[r²SCAN+rVV10 shifted to the HSE06 gap] monoclinic Ba2InS6U (P21/c, No. 14): theoretical excess of the optical onset over the energy gap = 0.70 eV, photon energy hν at the 10 per micron onset of direct absorption = 3.42 eV, direct absorption coefficient at 589 nm = 0.00 per μm, ideal PCE at 0.5 μm absorber thickness (direct transitions only) = 4.7 %
[DFT-r2SCAN] tetragonal Nb2TiZn (P4mm, No. 99): number of electrons in occupied 3d states per Ti atom = 3.0, E_F-referenced center of mass of the occupied Ti 3d partial DOS = -1.24 eV, number of electrons in occupied 4d states per Nb atom = 4.5, E_F-referenced center of mass of the occupied Nb 4d partial DOS = -1.69 eV, number of electrons in occupied 3d states per Zn atom = 9.9, E_F-referenced center of mass of the occupied Zn 3d partial DOS = -7.14 eV
[DFT-r2SCAN] ScFe6Ge4 (R-3m): formation energy = -0.23 eV/atom
[r²SCAN+U] monoclinic CrMgO6Si2 (C2/c, No. 15): hole effective mass along the b axis = 8.1 m_e, hole eff. mass (16° from a) = 45 m_e